Ir2NiPtSi4 [Pm, monoclinic], (001) in-plane biaxial strain of -2% by DFT (PBEsol) -> longest distance from Si to its first shell of neighbours 2.735 Å, strain normal to the (001) plane 1.870 %
FeB-type TiSi [Pnma], -1% uniaxial strain along [100] by DFT (PBE) -> longest distance from Si to its first shell of neighbours 2.755 Å, mean transverse strain 0.268 %
Ge3Si5Sn4 [Cm, monoclinic], pressure: 8 GPa by DFT (PBEsol) -> longest distance from Si to its first shell of neighbours 2.550 Å, change in volume -10.14 %
GeNi4Si3 [Pm, monoclinic], (010) in-plane biaxial strain of -0.75% by DFT (PBE) -> longest distance from Si to its first shell of neighbours 2.748 Å, strain normal to the (010) plane 1.009 %